Calculated properties

Crystal	Theory	Remark	Mo-N distance in the transition state (breaking bond) [Å]	Magnitude of the transition state's imaginary frequency (rigid slab) [cm-1]	Net Bader charge on the adsorbate in the transition state [e]	Zero-point correction to the forward barrier [eV]
reaction Mo(CH3NCH2)* → Mo* + CH3NCH2* on Mo/N-terminated β-Mo2N(001)	rev-vdW-DF2	the barrier may be too low, as DFT didn't follow the whole path	2.91	53	-0.69	-0.05